monoclinic ZrO2, oxygen divacancy (VO–VO), charge -1, spin 1/2, on the O site with 4 Zr at a mean 2.21 Å and the O site with 4 Zr at a mean 2.21 Å, about Ci symmetry, nucleus: Zr with 7 O at 2.03 to 2.29 Å, 3.93 Å from the atom with the most spin, mean of 2 alike; HSE06 (remark: hardly checked against measurements for such a metal; the orbital term is left out, and may be large; the isotropic part lacks core polarization); axial hyperfine parameter b of ⁹¹Zr (defined by A∥ = a + 2b) -0.17 MHz
ordered Hf0.5Zr0.5O2 (Pc, No. 7), N atom occupying an O lattice site (NO), polar orthorhombic phase, Hf and Zr in alternate (001) planes, charge 0, spin 1/2, on the O site with 2 Hf and 1 Zr at a mean 2.11 Å, about C1 symmetry, nucleus: Zr with 6 O at 2.04 to 2.29 Å and 1 N at 2.20 Å, 2.2 Å from the atom with the most spin; HSE06 (remark: this charge is never the stable one; the isotropic part lacks core polarization); axial hyperfine parameter b of ⁹¹Zr (defined by A∥ = a + 2b) -0.65 MHz